Computed values

| crystal | symmetry | method | result |
|---|---|---|---|
| VCuBaTe3 | No. 63 | r2SCAN+rVV10 | saturation magnetization 0.15 T; DOS spin polarization at EF 78 % |
| beta-SnLi | No. 141 | r2SCAN | optical reflectivity R at 450 nm 66 %; optical reflectivity R at 550 nm 61 %; optical reflectivity R at 633 nm 58 %; optical reflectivity R at 650 nm 58 % |